Compound, Symmetry, Theory, Result
PaH2Te, "Pmmn, No. 59", DFT-r2SCAN, occupied Te 5s band center relative to the Fermi level -11.79 eV; occupation n_5p per Te atom 4.1; occupied Te 5p band center relative to the Fermi level -3.23 eV
Ba5In4Bi5, "P4nc, No. 104", r²SCAN+rVV10, occupied Bi 6s band center relative to the Fermi level -10.19 eV; occupation n_6p per Bi atom 4.2; occupied Bi 6p band center relative to the Fermi level -1.43 eV
V4SiAs2, "I4/mcm, No. 140", DFT-r2SCAN, occupied As 4p band center relative to the Fermi level -4.00 eV
KGe2Cl6, "C2/m, No. 12", r²SCAN+rVV10, occupied Cl 3p band center relative to the Fermi level -3.36 eV
La4SbAs2Se, "P2/m, No. 10", r²SCAN+rVV10, occupied Se 4p band center relative to the Fermi level -3.94 eV
AgPb2Cl6, "P42/mnm, No. 136", r²SCAN+rVV10, occupied Cl 3p band center relative to the Fermi level -2.35 eV
Y8As3TeSe4, "R-3m, No. 166", r²SCAN+rVV10, occupied Te 5s band center relative to the Fermi level -12.93 eV; occupation n_5p per Te atom 4.5; occupied Te 5p band center relative to the Fermi level -4.52 eV; occupation n_4p per Se atom 4.6; occupied Se 4p band center relative to the Fermi level -4.98 eV
Ba2LaTe3, "P-3m1, No. 164", r²SCAN+rVV10, occupied Te 5s band center relative to the Fermi level -11.71 eV; occupation n_5p per Te atom 5.1; occupied Te 5p band center relative to the Fermi level -3.40 eV
Li2PaTi2S6, "C2/m, No. 12", DFT-r2SCAN, occupied S 3p band center relative to the Fermi level -3.83 eV
AgBi2TeS3, R-3m, r²SCAN+rVV10, occupied Te 5s band center relative to the Fermi level -10.56 eV; occupation n_5p per Te atom 4.3; occupied Te 5p band center relative to the Fermi level -1.94 eV; occupation n_3p per S atom 4.7; occupied S 3p band center relative to the Fermi level -2.53 eV
AgGeS2, "Pmn21, No. 31", DFT-r2SCAN, occupied S 3p band center relative to the Fermi level -3.59 eV
AgGa3Cr8Se16, "P-4m2, No. 115", DFT-r2SCAN, occupied Cr 3d band center relative to the Fermi level -3.00 eV; occupation n_4p per Se atom 4.6; occupied Se 4p band center relative to the Fermi level -3.96 eV